compound & method & work of separation [J/m²] & shortest distance across [Å] & interface dipole [eV] \\
\hline
P-3m1 Ge2Sb2Te5(0001) on I41/a CaZnF4(001) & r2SCAN+rVV10 & 0.265 & 3.14 & -0.0222 \\